{"compound": "cobalt metal (Co)", "space_group": "Fm-3m, #225", "system": "in shear on (111) along [-1-12], other stresses relaxed", "method": "DFT (PBEsol)", "remark": "past the first instability in PBEsol", "shortest interatomic distance d(Co–Co) at the highest stress for pairs that were neighbours before straining [angstrom]": 2.29, "longest Co–Co bond length at peak stress (bonds as defined in the unstrained crystal) [angstrom]": 2.69}